Simulation summary

| compound | symmetry | theory | result |
|---|---|---|---|
| Y2PtGa | P4/mmm | r2SCAN meta-GGA | ΔEf -0.97 eV atom⁻¹ |
| Lu(TeO3)Br | #62 | r2SCAN meta-GGA | mean Lu Bader volume 12.4 Å3; mean Te Bader volume 20.3 Å3; mean Br Bader volume 37.0 Å3; mean O Bader volume 15.9 Å3 |
| CuPdSe4 | #13 | r2SCAN meta-GGA | L* 75; a* 0.00; b* value -2; C* 2 |
| ThFe2Si2 | #139 | r2SCAN meta-GGA | minimum Fe–Si interatomic distance 2.37 angstrom; minimum Th–Si interatomic distance 3.14 angstrom |
| Zn2V3O8 | #12 | r²SCAN+U | G 46.3 GPa; elastic modulus 127 GPa; Poisson's coefficient ν 0.37; D_calc 4.94 g cm⁻³; bulk modulus B 156 GPa; universal anisotropy index A^U 4.1 |
| FeRh2Se4 | #8 | r2SCAN meta-GGA | Fe 3d orbital occupancy per atom 6.5; iron 3d band centre (filled states only, Fermi level at zero) -3.07 eV; Rh 4d orbital occupancy per atom 8.0; rhodium 4d band centre (filled states only, Fermi level at zero) -2.94 eV; Se 4p orbital occupancy per atom 4.4; selenium 4p band centre (filled states only, Fermi level at zero) -4.12 eV |
| YZrAs | I4/mmm | r2SCAN meta-GGA | wavelength of the reflectance dip 490 nm; reflectivity at the dip 40 % |
| Ba3Ca2Ag2 | #12 | r2SCAN meta-GGA | mean Ba Bader volume 40.1 Å3; mean Ca Bader volume 32.0 Å3; mean Ag Bader volume 53.6 Å3 |